According to r²SCAN, WTa5As2 [Immm, no. 71] has an unscreened Drude plasma frequency ħω_p of 3.79 eV, a minimum unscreened plasma energy over polarizations of 2.76 eV, a lowest-energy plasmon of 21.95 eV, an absorptance averaged over the solar spectrum in the opaque limit of 43 %, a daylight transmission at 10 nm thickness of 20 % and a hyperbolic bandwidth of 0.00 eV.
According to r²SCAN, IrYbGe3 [I4mm, no. 107] has an average QTAIM atomic volume of Yb of 16.7 Å3, an average QTAIM atomic volume of Ir of 23.8 Å3 and an average QTAIM atomic volume of Ge of 18.3 Å3.
At the r²SCAN level, Ni2RhTe4 [P-1] shows an average QTAIM atomic volume of Ni of 13.6 Å3, an average QTAIM atomic volume of Rh of 18.0 Å3 and an average QTAIM atomic volume of Te of 26.6 Å3.
According to r²SCAN, ScRh2Si [Cmcm] has a ⟨ε2^inter⟩ (800–2500 nm) of 23.
At the r²SCAN level, Hf4N5 [I4/m, no. 87] shows a hyperbolic bandwidth of 0.00 eV and a ⟨ε2^inter⟩ (800–2500 nm) of 7.3.
At the r²SCAN+U level, FeGe2O4 [P4_122, no. 91] shows an effective DOS Nv (T = 300 K) of 6.1e+19 cm^-3, a ΔE to next VB (same spin) of 0.00 eV and an absolute VBM↑–VBM↓ separation of 0.11 eV.
At the r²SCAN+rVV10 level, Y7SbSe5 [Cmcm, no. 63] shows a net magnetization of 0.06 μ_B/atom.
According to HSE, WEuRaKO6 [F-43m, no. 216] has a calculated E_gap of 3.19 eV.